crystal	space group	system	functional	remark	result
YGaAl2	P4/mmm	-	r2SCAN meta-GGA	-	energy of formation -0.46 eV/atom
O8Sc4Sr3	R-3m	-	r2SCAN meta-GGA	-	net moment 0.00 μB/atom
MgCr2O4	Fd-3m	(310) surface	r²SCAN+U	may be polar	surface energy 2.08 J/m2
Ge2Rh3	Pnma	-	r2SCAN meta-GGA	-	volume 15.2 Å³/atom
AlSiCN	R3m	temperature: 300, grain: 20	Boltzmann equation in r²SCAN	-	mean lattice thermal conductivity at 300 K by the Boltzmann equation in r2SCAN 259.26 W/(m K); lattice thermal conductivity in its worst direction at 300 K by the Boltzmann equation in r2SCAN 226.64 W/(m K); ratio of the best direction's lattice thermal conductivity to the worst's at 300 K by the Boltzmann equation in r2SCAN 1.22; mean width of the phonons, as a share of their frequency, at 300 K by the Boltzmann equation in r2SCAN 0.17 %; share of the lattice thermal conductivity that is tunnelling between modes at 300 K by the Boltzmann equation in r2SCAN 0.22 %; mean lattice thermal conductivity in r2SCAN at 300 K in grains of 20 nm 32.1 W/(m K)
Ac4H12Rh	Im-3m	-	r2SCAN meta-GGA	-	largest atomic moment 0.52 μB; magnetisation 0.00 T; size of the spin polarisation at Fermi level 0.00 %; lead of parallel spins over the best other order -27 meV per magnetic atom
Zn5Ga12O2N14	Pnnm	-	HSE06 hybrid DFT	-	calculated band gap 2.16 eV
melilite-type Be2O7SiY2	-	-	r2SCAN meta-GGA	without LO-TO splitting	top optical phonon 1023 cm-1
Mg4S6Si	Cc	-	r2SCAN meta-GGA	-	volume 21.6 Å³/atom
Ba3NTe	P63/mmc	-	r²SCAN+rVV10	-	density 5.84 g/cm³; energy above competing phases 73 meV/atom; cohesive energy 3.96 eV/atom; states at Fermi level 0.73 per eV per atom
Ac2Be2O5	C2/c	(001) slab	r2SCAN meta-GGA	-	surface energy 1.21 J/m2
HfO4Ti	P2/c	-	G0W0 from r²SCAN (with r²SCAN's spin-orbit coupling added)	-	calculated least direct gap by G0W0 with spin-orbit coupling 5.19 eV; calculated excess of the least direct gap over the band gap by G0W0 with spin-orbit coupling 0.02 eV